Calculated properties

Task: estimate the PET-OMAD-S (machine-learned potential) result for ordered Sc<sub>0.5</sub>In<sub>0.5</sub>N [R-3m] (+1.5% isotropic strain within the (0001) plane).
Answer: E<sub>strain</sub> 6.666 meV atom⁻¹ and average in-plane stress (tensile positive) 5.865 GPa

Task: estimate the HSE06 result for Ag<sub>5</sub>Hf [P4/mmm] (+2% isotropic strain within the (001) plane) (remark: doubtful).
Answer: E<sub>strain</sub> 4.157 meV atom⁻¹

Task: estimate the PBEsol result for CsAcF4 [P4/mmm] (+3% uniaxial strain along [001], other dimensions held).
Answer: E<sub>strain</sub> 3.463 meV atom⁻¹ and uniaxial stress (tension positive) 2.196 GPa

Task: estimate the r²SCAN result for AgBaLaS<sub>3</sub> [Cmcm] (-3% [001] uniaxial strain).
Answer: E<sub>strain</sub> 5.818 meV atom⁻¹ and uniaxial stress (tension positive) -2.386 GPa

Task: estimate the PBEsol result for B<sub>2</sub>GeMgO<sub>6</sub> [R-3] (+1.5% isotropic strain within the (11-20) plane).
Answer: E<sub>strain</sub> 3.889 meV atom⁻¹ and average in-plane stress (tensile positive) 4.600 GPa

Task: estimate the WC result for AlGa<sub>2</sub>P<sub>3</sub> [I-4m2] (-0.75% isotropic strain within the (001) plane).
Answer: E<sub>strain</sub> 0.982 meV atom⁻¹ and average in-plane stress (tensile positive) -1.025 GPa

Task: estimate the MACE-MPA-0 (machine-learned potential) result for BMn<sub>2</sub> [I4/mcm] (biaxially strained by +2% in the (100) plane, cell otherwise fixed).
Answer: E<sub>strain</sub> 11.54 meV atom⁻¹ and average in-plane stress (tensile positive) 9.984 GPa

Q: What does PBEsol give for O<sub>2</sub>Pb [I4<sub>1</sub>/amd] (-3% isotropic strain within the (100) plane)?
A: The E<sub>strain</sub> is 19.46 meV atom⁻¹ and the average in-plane stress (tensile positive) is -6.837 GPa.

Task: estimate the LDA result for Al4P3As [I-42m] (+1.2% uniaxial strain along [001]).
Answer: E<sub>strain</sub> 0.762 meV atom⁻¹ and uniaxial stress (tension positive) 1.020 GPa

Task: estimate the r²SCAN result for Cu<sub>2</sub>Se<sub>4</sub>SnZn [I-42m] (-1% isotropic strain within the (110) plane).
Answer: E<sub>strain</sub> 1.644 meV atom⁻¹ and average in-plane stress (tensile positive) -1.161 GPa

Q: What does non-SCC DFTB (tight binding) give for BN [F-43m] ([110], [001] shear strain component = +1.5%)?
A: The E<sub>strain</sub> is 1.401 meV atom⁻¹ and the shearing stress (τ) is 4.716 GPa.

Task: estimate the PBEsol result for C40 CrSi<sub>2</sub> [P6<sub>2</sub>22] (+3% [11-20] uniaxial strain).
Answer: E<sub>strain</sub> 12.06 meV atom⁻¹ and uniaxial stress (tension positive) 10.76 GPa

Q: What does PET-OMat-S (machine-learned potential) give for scheelite-type O<sub>4</sub>ScV (+1.5% isotropic strain within the (001) plane)?
A: The E<sub>strain</sub> is 4.384 meV atom⁻¹ and the average in-plane stress (tensile positive) is 4.194 GPa.

Task: estimate the MEAM (force field) result for PtV [P4/mmm] (biaxially strained by +4.5% in the (100) plane, cell otherwise fixed).
Answer: E<sub>strain</sub> 99.02 meV atom⁻¹ and average in-plane stress (tensile positive) 21.57 GPa

Q: What does PET-OMat-S (machine-learned potential) give for MgHgSn2As3P [P1] (+2.25% biaxial strain in the (001) plane, other dimensions held)?
A: The E<sub>strain</sub> is 8.943 meV atom⁻¹ and the average in-plane stress (tensile positive) is 2.128 GPa.

Q: What does GFN1-xTB (tight binding) give for ordered Ge<sub>0.5</sub>Si<sub>2.5</sub>N<sub>4</sub> [F-43m] (+0.8% [111] uniaxial strain)?
A: The E<sub>strain</sub> is 0.823 meV atom⁻¹ and the uniaxial stress (tension positive) is 3.566 GPa.

Q: What does r²SCAN give for Al<sub>7</sub>As<sub>2</sub>Sb<sub>5</sub> [R3m] (+2% [11-20] uniaxial strain, lateral dimensions fixed)?
A: The E<sub>strain</sub> is 3.696 meV atom⁻¹ and the uniaxial stress (tension positive) is 2.114 GPa.

Q: What does SevenNet-l3i5 (machine-learned potential) give for AlHg<sub>3</sub>La [I4mm] (-1% isotropic strain within the (001) plane)?
A: The E<sub>strain</sub> is 0.764 meV atom⁻¹ and the average in-plane stress (tensile positive) is -0.503 GPa.

Task: estimate the MACE-MPA-0 (machine-learned potential) result for CuGe<sub>3</sub>La<sub>3</sub> [Imm2] (-2% isotropic strain within the (001) plane).
Answer: E<sub>strain</sub> 7.611 meV atom⁻¹ and average in-plane stress (tensile positive) -2.495 GPa

Task: estimate the r2SCAN+SOC result for Ag<sub>2</sub>SnTe<sub>4</sub>Zn [I-4] (+2.25% isotropic strain within the (001) plane).
Answer: E<sub>strain</sub> 4.126 meV atom⁻¹ and average in-plane stress (tensile positive) 0.891 GPa

Q: What does rVV10 give for ordered W<sub>0.75</sub>Mo<sub>0.25</sub>STe [P3m1] (-3% isotropic strain within the (0001) plane)?
A: The E<sub>strain</sub> is 25.93 meV atom⁻¹ and the average in-plane stress (tensile positive) is -6.530 GPa.

Q: What does SevenNet-l3i5 (machine-learned potential) give for Ga<sub>2</sub>TaTi<sub>4</sub>V [I4/mmm] (-2% isotropic strain within the (001) plane) (remark: doubtful: it relaxed to a cell whose proportions differ from the given one's by over 8%)?
A: The E<sub>strain</sub> is 1.259 meV atom⁻¹ and the average in-plane stress (tensile positive) is -0.585 GPa.

Task: estimate the LDA result for 2H-Se<sub>2</sub>W [P6<sub>3</sub>/mmc] ([11-20], [0001] shear strain component = +5.4%).
Answer: E<sub>strain</sub> 3.531 meV atom⁻¹ and shearing stress (τ) 0.997 GPa

Task: estimate the MACE-MPA-0 (machine-learned potential) result for WSe3 [Im-3] (-3% biaxial strain in the (001) plane).
Answer: E<sub>strain</sub> 17.75 meV atom⁻¹ and average in-plane stress (tensile positive) -4.903 GPa

Q: What does r²SCAN give for wurtzite-derived MoN<sub>4</sub>Zn<sub>3</sub> (biaxially strained by -3% in the (001) plane, cell otherwise fixed) (remark: doubtful: two programs disagree under PBEsol)?
A: The E<sub>strain</sub> is 27.02 meV atom⁻¹.

Task: estimate the optB88-vdW result for S<sub>4</sub>Se<sub>2</sub>Sn<sub>2</sub>Zr [P3m1] (+1.5% [11-20] uniaxial strain).
Answer: E<sub>strain</sub> 1.720 meV atom⁻¹ and uniaxial stress (tension positive) 1.483 GPa

Task: estimate the OFR2 result for InAlN2 [P3m1] (+1% biaxial strain in the (11-20) plane).
Answer: E<sub>strain</sub> 3.300 meV atom⁻¹ and average in-plane stress (tensile positive) 3.213 GPa

Q: What does rigid-ion Morse (force field) give for ordered Mg<sub>0.5</sub>Zn<sub>0.5</sub>O [R3m] (-1.5% isotropic strain within the (0001) plane)?
A: The E<sub>strain</sub> is 3.962 meV atom⁻¹ and the average in-plane stress (tensile positive) is -3.633 GPa.

Q: What does HSE06 give for ordered Sn<sub>0.375</sub>Si<sub>0.125</sub>Ge<sub>0.5</sub> [Amm2] (biaxially strained by +1% in the (100) plane, cell otherwise fixed)?
A: The E<sub>strain</sub> is 2.445 meV atom⁻¹ and the average in-plane stress (tensile positive) is 1.396 GPa.

Task: estimate the r²SCAN result for rhombohedral BaO<sub>3</sub>Ti (+3% isotropic strain within the (10-10) plane).
Answer: E<sub>strain</sub> 12.71 meV atom⁻¹ and average in-plane stress (tensile positive) 5.225 GPa

Task: estimate the PBEsol result for InO<sub>8</sub>Sc<sub>3</sub>Sr<sub>2</sub> [Cm] (+2.25% isotropic strain within the (100) plane).
Answer: E<sub>strain</sub> 10.07 meV atom⁻¹ and average in-plane stress (tensile positive) 5.536 GPa

Task: estimate the optB86b-vdW result for ordered In<sub>0.25</sub>Ga<sub>0.5</sub>Al<sub>0.25</sub>P [P-4m2] (+1% isotropic strain within the (001) plane).
Answer: E<sub>strain</sub> 1.538 meV atom⁻¹ and average in-plane stress (tensile positive) 1.137 GPa